We ran GGA-PBEsol on MgNi2Al (Fm-3m) and found that its lowest zone-centre optic mode frequency (negative when imaginary) is 163.7 cm-1.